{"compound": "unsupported 6-cation-layer (001) slab cleaved from ferroelectric o-HfO2 (Pca21)", "system": "1 by 2 cell, polar axis c, positive face gains 1 F⁻ and negative face has as many O swapped out for F per 52 Å² cell", "method": "r2SCAN+rVV10", "remark": "not checked against measurements", "polar displacement in the middle of the film as a fraction of the bulk value, along the bulk displacement direction [%]": 65, "in-plane polar displacement of cations relative to anions at the film centre (magnitude) [Å]": 0.021, "polar shift of the cation sublattice against the anion sublattice at the slab center, toward the positive face [Å]": 0.187}